Mg3FeSi2O8 (Pmc21, No. 26), at T = 600 K | r2SCAN+U | frequency below which heat is carried (50%) 93 cm-1 | frequency below which heat is carried (90%) 260 cm-1